chd adsorbed on Si-terminated tetragonal MoSi2(112), chd: 1,3-cyclohexadiene by r²SCAN+rVV10//rev-vdW-DF2 (remark: the same calculation in rev-vdW-DF2 missed its lab check) -> energy of adsorption (negative = exothermic) -2.14 eV, formation energy relative to CH4(g) and H2(g) 5.26 eV